We ran r²SCAN+rVV10 on Cs$_{4}$Ca$_{3}$PuCl$_{12}$ (space group Im$\bar{3}$m) and found that its cell volume per atom is 31.9 Å3/atom.
We ran r2SCAN meta-GGA on La$_{2}$Rh$_{4}$AsP$_{3}$ (space group P$\bar{4}$m2) and found that its cell volume per atom is 17.4 Å3/atom.
When ScHSe (space group P-6m2) is calculated with r2SCAN meta-GGA, the cell volume per atom is 13.9 Å3/atom.
When YPtGe (space group Pnma) is calculated with r2SCAN meta-GGA, the cell volume per atom is 19.4 Å3/atom.
We ran r2SCAN meta-GGA on Ni$_{3}$Pt (space group Imm2) and found that its cell volume per atom is 12.0 Å3/atom.
When C5H4CuNS (space group C2/c) is calculated with r²SCAN+rVV10, the cell volume per atom is 11.5 Å3/atom.
When Tl$_{2}$Cd$_{3}$F$_{8}$ (space group C2/m) is calculated with r2SCAN meta-GGA, the cell volume per atom is 19.2 Å3/atom.
When LiMg$_{2}$Rh (space group Fm$\bar{3}$m) is calculated with r2SCAN meta-GGA, the cell volume per atom is 15.9 Å3/atom.
We ran r2SCAN meta-GGA on AgAu$_{3}$Zn$_{4}$ (space group R$\bar{3}$m) and found that its cell volume per atom is 15.6 Å3/atom.
We ran r²SCAN+rVV10 on Ca5Mg3Cl16 (space group Cm) and found that its cell volume per atom is 26.1 Å3/atom.
We ran r2SCAN meta-GGA on HfNb$_{2}$P (space group Cmcm) and found that its cell volume per atom is 17.4 Å3/atom.
We ran r2SCAN meta-GGA on LaSc(PO$_{4}$)$_{2}$ (space group P$\bar{3}$m1) and found that its cell volume per atom is 13.4 Å3/atom.
When Sc$_{2}$PoS$_{2}$ (space group Immm) is calculated with r²SCAN+rVV10, the cell volume per atom is 25.6 Å3/atom.
When CaAu$_{4}$ZnAl$_{2}$ (space group R$\bar{3}$m) is calculated with r2SCAN meta-GGA, the cell volume per atom is 18.7 Å3/atom.
We ran r²SCAN+rVV10 on C$_{10}$H$_{14}$CuN$_{4}$O$_{12}$ (space group P$\bar{1}$) and found that its cell volume per atom is 9.0 Å3/atom.
When LaEuTe2 (space group R-3m) is calculated with r²SCAN+rVV10, the cell volume per atom is 33.8 Å3/atom.
We ran r2SCAN meta-GGA on Sc$_{11}$Ge$_{10}$ (space group I4/mmm) and found that its cell volume per atom is 19.2 Å3/atom.
When Ca$_{4}$AlGe$_{3}$ (space group Pmm2) is calculated with r2SCAN meta-GGA, the cell volume per atom is 25.5 Å3/atom.
We ran r2SCAN meta-GGA on Pt6SnSb (space group P4/mmm) and found that its cell volume per atom is 16.5 Å3/atom.
We ran r2SCAN meta-GGA on K2CuRh3F12 (space group C2/m) and found that its cell volume per atom is 15.8 Å3/atom.
When Co2Ir (space group Pnma) is calculated with r2SCAN meta-GGA, the cell volume per atom is 12.3 Å3/atom.
When Mg2Pd3Bi2 (space group R3m) is calculated with r2SCAN meta-GGA, the cell volume per atom is 20.1 Å3/atom.
When ScMg$_{2}$CSb (space group P4/mmm) is calculated with r2SCAN meta-GGA, the cell volume per atom is 17.7 Å3/atom.
When GdAsS (space group Pnma) is calculated with r2SCAN meta-GGA, the cell volume per atom is 21.4 Å3/atom.
When La$_{5}$Sb$_{4}$S (space group Immm) is calculated with r²SCAN+rVV10, the cell volume per atom is 32.9 Å3/atom.
When Tl$_{2}$WCl$_{2}$F$_{4}$ (space group C2/m) is calculated with r²SCAN+U, the cell volume per atom is 21.1 Å3/atom.
We ran r2SCAN meta-GGA on SnV$_{4}$S$_{8}$ (space group F$\bar{4}$3m) and found that its cell volume per atom is 19.1 Å3/atom.
We ran r²SCAN+U on Rb2MnSnO4 (space group I-4) and found that its cell volume per atom is 18.6 Å3/atom.
We ran r²SCAN+rVV10 on Cs$_{3}$PrHo$_{2}$S$_{6}$ (space group C2/m) and found that its cell volume per atom is 29.3 Å3/atom.
When Th$_{2}$RuBr$_{2}$ (space group R$\bar{3}$m) is calculated with r²SCAN+rVV10, the cell volume per atom is 29.7 Å3/atom.
When Cs4NaAg3F12 (space group I4/mmm) is calculated with r2SCAN meta-GGA, the cell volume per atom is 17.5 Å3/atom.
When Cd$_{3}$In (space group Pm$\bar{3}$m) is calculated with r2SCAN meta-GGA, the cell volume per atom is 22.7 Å3/atom.